DFT results

DFT-r2SCAN predicts that rhombohedral Hf2NbTaV8 (R3m, no. 160) (remark: doubtful) has a density of states N(E) averaged over approximately EF ± 0.4 eV of 1.450 states/eV per atom.

r2SCAN+SOC predicts that the neutral V_Y defect in B1 yttrium bismuthide (32-atom cell) has a density of states N(E) averaged over approximately EF ± 0.4 eV of 0.244 states/eV per atom.

DFT-PBEsol predicts that vanadium incorporated on the Nb sublattice in tetragonal C3NbSi2 (I-4m2, no. 119) (1 in 5) has a density of states N(E) averaged over approximately EF ± 0.4 eV of 0.370 states/eV per atom, a spin polarisation near the Fermi level of 13.88 %, a total spin moment ms of the cell of 1.382 μB and a maximum local spin moment of 0.770 μB.

DFT-PBE predicts that the neutral O_i defect in hexagonal manganese diboride (P6/mmm, no. 191) (24-atom cell) has a density of states N(E) averaged over approximately EF ± 0.4 eV of 0.334 states/eV per atom, a spin polarisation near the Fermi level of 0.07 %, a total spin moment ms of the cell of 0.849 μB and a maximum local spin moment of 2.704 μB.